First-principles data

- α-cristobalite SiO2(101) with 4.9 single silanols per nm², reaction O-InMe2* + glycol → O-InMe(OCH2CH2OH)* + CH4 (co-reactant's ligand exchange; following O-H* + InMe3 → O-InMe2* + CH4; the grafted In is bonded to one O and one OH of the surface), 1.63 nm² cell: r2SCAN+rVV10 saddle-point imaginary-mode frequency (lower bound) 1141 cm^-1
- Ge(100)-(2×1) with one SH and one H on each dimer, all SH on the same side of the dimer row, etch step (*Ge)2(*GeH)Ge(SH) + H2O(g) + H2O(g) → (*Ge)(*GeH)Ge(OH)(SH) + *GeH + H2O(g) (H2O breaking the Ge-Ge back bond, with a second H2O as the proton's relay), site Ge starting with bonds to S at 2.26 Å and to Ge at 2.45, 2.46, 2.50 Å, 1.28 nm² cell: r2SCAN+rVV10 lower bound for the TS imaginary mode (magnitude) 917 cm^-1